Calculated properties

When TaVO5 (space group I4mm) is calculated with DFT (LDA) (remark: doubtful: it includes the strain energy of another functional's geometry), the heat of formation is -2.79 eV/atom.

We ran DFT-PBE on ZrAl₄C₄ (space group P3̄m1) (-2% uniaxial strain along [1-100]) and found that its atomic volume is 11.8 A^3/atom.